Computed values

[DFT-r2SCAN] zinc blende gallium monoarsenide in F4̄3m, Ga(As)-C(As) pair, charge -1, Cs symmetry, local vibrational mode: the 2nd highest of 3 (remark: the structure may be metastable in r2SCAN; may depend on the cell's size and k-points): share of the mode's kinetic energy (on the defect's C) = 0.93, share of the mode's kinetic energy (on a Ga 2.04 Å from the defect's C) = 0.02, angle of the motion from a ⟨100⟩ direction (for the defect's C) = 7 degrees
[DFT-r2SCAN] a-InZnO (In:Zn = 1:1), O atom (bonded to 1 In and 2 Zn at 1.90 to 2.13 Å), defect-free, quenched sample 6 (remark: such values missed their lab check; a learned potential made the glass): quadrupole coupling C_Q of ¹⁷O = 1.95 MHz, field-gradient asymmetry η = 0.48
[a collision-limit estimate on PBE0-D3(BJ)] gas-phase reaction Ti(NHtBu)(OMe)3 → Ti(OMe)3 + NHtBu (remark: not checked against measurements): log10 of an upper bound on the high-pressure rate constant in s⁻¹ (200 °C) = -13.5, log10 of an upper bound on the high-pressure rate constant in s⁻¹ (300 °C) = -7.5, log10 of an upper bound on the high-pressure rate constant in s⁻¹ (400 °C) = -3.3
[RPBE + harmonic transition-state theory on rescaled rev-vdW-DF2 geometries and vibrations] outward diffusion of O at the Si/Ti-terminated Ti5Si3(0001) surface, the most weakly bound atom of an adsorbed layer of 4.2 O atoms/nm² (2 per cell), with the others left on the surface, from its most stable site up to 2.15 Å deep to that on the surface (remark: not checked against measurements; the saddle leads to a state with another adatom moved): log10 of the rate constant in s⁻¹ (200 °C) = -11.2, log10 of the rate constant in s⁻¹ (300 °C) = -7.0, log10 of the rate constant in s⁻¹ (400 °C) = -4.0
[DFT-HSE06] N_Si near the SiO₂/Si(001) interface, 1.5 Å into the Si from interface 2, at a site bonded to 2 O + 2 Si (remark: one site in one model; its rebonding leaves an atom further out short of a bond): net spin moment (charge state 0) = 1 μB, length of the N atom's shortest bond, to Si (charge state 0) = 1.765 Å, intrinsic atomic orbital (IAO) charge of the N atom (charge state 0) = -1.05 e, largest Hirshfeld spin of one atom, on Si (charge state 0) = 0.46 μB
[HSE06-D3(BJ)//r²SCAN+rVV10] amorphous AlOF, ligand transfer F* + SiCl(CH3)3 → Cl* + SiF(CH3)3, which hands Cl to a top Al atom (originally bonded to 4 F and 2 O), 1.39 nm² cell (remark: r2SCAN+rVV10 missed its lab check on barriers; one site of one small amorphous model; the starting site has a lower form): activation barrier (from the adsorbed state) = 1.16 eV, transition-state energy (relative to the separated reactants) = 0.43 eV, reverse barrier (from the adsorbed products) = 1.85 eV
[G0W0@ωB97X-D3(BJ)//ωB97X-D3(BJ)] gaseous WCl4Br, name: bromotetrachlorotungsten (remark: not checked against measurements): binding energy of occupied level 1 (counted from the highest, with levels of like energy grouped) = 8.7 eV, binding energy of occupied level 2 (counted from the highest, with levels of like energy grouped) = 10.6 eV, binding energy of occupied level 3 (counted from the highest, with levels of like energy grouped) = 10.9 eV, binding energy of occupied level 4 (counted from the highest, with levels of like energy grouped) = 11.3 eV, binding energy of occupied level 5 (counted from the highest, with levels of like energy grouped) = 11.3 eV, binding energy of occupied level 6 (counted from the highest, with levels of like energy grouped) = 11.7 eV
[DD-RSH-CAM] InAl₃As₄ in P4̄3m, Ti(Al) center, an ordered alloy (remark: less sure for a partly filled d or f shell; this method missed its lab check): transition level above valence band (+1/0) = 0.31 eV, transition level below conduction band (+1/0) = 1.94 eV, transition level above valence band (0/-1) = 1.55 eV, transition level below conduction band (0/-1) = 0.71 eV
[DFT-HSE06] •In≡As2O dangling bond with an added Cl, near the Al₂O₃/InAs(001) interface with In termination, 0.5 Å into the InAs from interface 2, the lower cation-terminated (001) face of InAs against Al2O3 (remark: one site in one model): net spin moment (charge state 0) = 0.00 μB, length of the Cl atom's shortest bond, to In (charge state 0) = 2.483 Å, intrinsic atomic orbital (IAO) charge of the Cl atom (charge state 0) = -0.29 e
[r²SCAN+rVV10] isolated Mo atom adsorbed on the basal plane of single-layer 1T-ZrS₂: distance to the nearest S atom (at the easiest hop's saddle) = 2.30 Å, height above the clean surface's outermost atom (at the easiest hop's saddle) = 0.57 Å, Bader charge (at the easiest hop's saddle) = 0.80 e, magnitude of its Hirshfeld spin moment (at the easiest hop's saddle) = 1.62 μB
[DFT-HSE06] HfZrO4 in Pc, Al on Zr's site next to N on O's site, polar orthorhombic phase, Hf and Zr in alternate (001) planes, charge -1, spin 1/2, on the O site with 1 Hf and 2 Zr at a mean 2.11 Å, about C1 symmetry, nucleus: O with 2 Hf at 2.12 to 2.27 Å and 2 Zr at 2.14 to 2.28 Å, 2.91 Å from the atom with the most spin: principal ¹⁷O hyperfine value (smallest in size) = -3.66 MHz, principal ¹⁷O hyperfine value (middle in size) = -3.67 MHz, principal ¹⁷O hyperfine value (largest in size) = -12.7 MHz, core-polarization part of the isotropic ¹⁷O hyperfine coupling = 2.21 MHz
[HSE06 ΔSCF on r²SCAN+rVV10 geometries] hydroxylated anatase TiO₂ (001) facet with 4.7 singly coordinated OH groups per nm², surface O atom (bonded to Ti, and to Si of the adsorbate; accepting an H bond from O; 0.1 Å above the adsorbate-free surface's top heavy atom) beside the adsorbed product of the step O-H* + Si2Cl6 → O-Si(SiCl3)Cl2* + HCl (SiCl3 = trichlorosilyl), coverage 0.78 per nm² (remark: its lab check passed, but had no case like this; the real surface's full reconstruction is left out; the product may have lower forms): core-level O 1s binding energy (from the vacuum level of the adsorbate-free surface, calibrated to one measured line) = 536.76 eV, core-level O 1s binding-energy shift (relative to the substrate's own line) = 1.00 eV
[LAK ΔSCF on r²SCAN geometries] a-InZnO (In:Zn = 1:3), Zn atom (neighbours O at 1.94, 2.02 and 2.06 Å; H at 1.74 Å; nearest metal Zn at 2.75 Å; 1.74 Å from the defect) at an O vacancy holding one H (charge -1; as H on metal; the missing O was bonded to 1 In and 3 Zn; nearest metals Zn at 1.9 Å, Zn at 2.1 Å, Zn at 2.1 Å, In at 2.2 Å and Zn at 3.1 Å) (remark: not checked against measurements; a learned potential made the glass; it may ionize in a larger cell; metals trap two of the electrons, and in HSE06 such forms are almost never as stable as charge +1; without the cell's charged background, about 0.2 eV higher per unit of positive charge): core-level Zn 2p binding-energy shift (relative to its element's mean in the defect-free film) = 0.08 eV
[RPBE//rev-vdW-DF2] the reaction Cu(hfac)(vtms)* + H* → Cu(vtms)* + Hhfac* on Al-terminated θ-CuAl2(001) precovered with 13.7 H per nm², 1.83 nm² cell, Hhfac: hexafluoroacetylacetone (enol), hfac: hexafluoroacetylacetonate, vtms: vinyltrimethylsilane, SiC5H12 (remark: the surface itself rearranges; the layer rearranges into a higher form than its reference, and a lower one may exist; it may split as it lands; may include a further rebuilding of the surface): activation barrier from the separately adsorbed reactants = 1.90 eV
[PBEsol with a finer k-mesh on r²SCAN+rVV10 geometries] ferroelectric Pca2_1 ZrO₂(001) film sandwiched between Mo(110) electrodes under short-circuit conditions, 8 cation planes thick, bcc Mo strained to fit the film, abrupt single-domain model, polarization counted from cubic fluorite, with 1/2 O removed and 1/2 N added for each outermost cation at its top interface, polarized toward the top interface (remark: the same calculation in HSE06 missed its lab check): electron barrier (interface that the polarization points away from) = 1.13 eV, electron barrier (interface that the polarization points toward) = 0.51 eV, hole barrier (interface that the polarization points away from) = 2.73 eV, hole barrier (interface that the polarization points toward) = 3.36 eV
[rev-vdW-DF2] silicon (111) surface terminated with one OH group per outermost atom, band of the rock of CH3 bonded to Si (mixed with the antisymmetric Si-C stretch of CH3 bonded to Si; the 2nd highest in wavenumber of 3 such; 2 modes per cell) at the reacting site after the step O-H* + SiMe3(NMe2) → O-SiMe3* + HNMe2, 1.2 nm² cell (remark: not checked against measurements; an idealized termination; the product may have lower forms): infrared intensity (per cell, field normal to the surface) = 0.8 km/mol